Simulation summary

With BEEF-vdW, we obtain for Pd2ZnIn in P4/mmm a density of states within about 0.4 eV of the Fermi level of 0.380 states/eV per atom. Calculations on tetragonal CaMgSb in I4/mmm with HSE12s yield a density of states within about 0.4 eV of the Fermi level of 0.169 states/eV per atom.